{"formula": "Pd2ZnSi2", "sg": "C2/m, #12", "xc": "r2SCAN", "mean Bader charge (Pd) [e]": -0.69, "mean Bader charge (Zn) [e]": 0.50, "mean Bader charge (Si) [e]": 0.44}
{"formula": "CaTi4(AsO4)6", "sg": "R-3", "xc": "r2SCAN", "mean Bader charge (Ca) [e]": 1.69, "mean Bader charge (Ti) [e]": 2.44, "mean Bader charge (As) [e]": 2.91, "mean Bader charge (O) [e]": -1.21}